Calculated properties

The band of the bend of OH bonded to Si (mixed with the Si-O stretch of OH bonded to Si; motion of the slab's own bonds; the higher in wavenumber of 2 such; one mode per cell) at the reacting site before the step O-MoOCl3* + H → O-MoOCl2* + HCl (earlier: MoOCl4 binds at O-H and loses Cl as HCl) on OH-terminated α-cristobalite SiO₂(101) with 4.9 single Si-OH groups per nm² (simulation cell of 1.6 nm²) was studied in PBEsol (remark: such values missed their lab check in r2SCAN+rVV10), where its harmonic frequency ω equals 987 cm^-1.

The band of the bend of NH bonded to two Si (2 modes per cell) at the reacting site before the step N-H* + SiHCl3 → N-SiHCl2* + HCl on β-Si₃N₄(0001) surface terminated with 6.0 NH₂ and 6.0 NH per nm² (simulation cell of 1.5 nm²) was studied in rev-vdW-DF2 (remark: such values missed their lab check in r2SCAN+rVV10), where its mean harmonic wavenumber weighted by IR intensity equals 1185 cm^-1.

The band of the Hf-N stretch of N bonded to two C and Hf (mixed with the rock of CH3 bonded to N; symmetric N-C stretch of CH3 bonded to N; the higher in wavenumber of 2 such; one mode per cell) at the reacting site after the step HfCp(NMe2)3 → Hf(C5H5)(NMe2)2* + NMe2* on pristine Si(100) in the p(2×2) asymmetric-dimer structure (simulation cell of 1.2 nm²) was studied in rev-vdW-DF2 (remark: the product may have lower forms), where its harmonic frequency ω equals 527 cm^-1.

The band of the bend of OH bonded to Ga and In (the 2nd highest in wavenumber of 4 such; one mode per cell) at the reacting site before the step O-SiH2(NEt2)* + H2O → O-SiH2(OH)* + HNEt2 (earlier: SiH2(NEt2)2 binds at O-H and loses NEt2 as HNEt2) on amorphous InGaZnO₄ slab bearing 6.9 OH per square nanometer of surface (simulation cell of 1.2 nm²) was studied in rev-vdW-DF2 (remark: such values missed their lab check in r2SCAN+rVV10; one small patch, and a learned potential made the glass), where its harmonic frequency ω equals 1026 cm^-1.

The band of the rock of CH3 bonded to N (the 3rd highest in wavenumber of 4 such; one mode per cell) at the reacting site before the step NMe2* → MeN=CH2* + H* (earlier: NMe2 is adsorbed alone) on bare Mo(110) (1.1 nm² cell) was studied in PBEsol (remark: such values missed their lab check in r2SCAN+rVV10), where its harmonic frequency ω equals 1023 cm^-1.

Within PBEsol, the band of the symmetric C-H stretch of CH3 bonded to C (one mode per cell) at the reacting site after the step Ge-H* + Hf(NEtMe)4 → Ge-NEtMe* + HfH(NEtMe)3 on H–Ge(100)(2×1) with one Ge–H bond per dimer atom (simulation cell of 1.3 nm²) (remark: the product may have lower forms) is found to have a harmonic frequency ω of 2950 cm^-1.

Within RPBE at r2SCAN's lattice, Ga-site B adjacent to Ga-site Fe in wurtzite GaN (charge 0, C1 symmetry, local vibrational mode: the 3rd highest of 7) (remark: may lie within the host's longitudinal optical band) is found to have a harmonic frequency ω of 747 cm^-1.

Si-site B adjacent to interstitial O in zinc-blende Si₀.₅Ge₀.₅ (an ordered alloy, charge -1, C1 but nearly Cs symmetry, local vibrational mode: the 2nd highest of 6, mainly a stretch of Ge-B) was studied in PBEsol at r2SCAN's lattice (remark: the structure may be metastable in r2SCAN), where its ω_harm (64-site cell, 1 k-point) equals 597 cm^-1.